First-principles data

crystal & case & functional & remark & Bader charge of Mo (ground state) [e] & Bader charge of Mo (with the core hole, counting its charge) [e] \\
\hline
bare Mo(110) slab & surface Mo atom (bonded to 10 Mo, and to O of the adsorbate; 0.1 Å above the adsorbate-free surface's top heavy atom) beside reacted WOCl4 (split into Cl3OW (on Mo) and Cl (on Mo)), coverage = 0.89/nm2 & r2SCAN on r2SCAN+rVV10 geometries & other products may be lower & 0.39 & -0.07 \\